DFT results

When WCu$_{4}$ (I4/m) is calculated with HSE06, the calculated VBM–CBM gap is 0.0 eV.

We ran SOGGA11-X on Sr$_{2}$HfPtO$_{6}$ (C2/m) (-1.5% isotropic strain within the (001) plane) and found that its calculated VBM–CBM gap is 5.9 eV.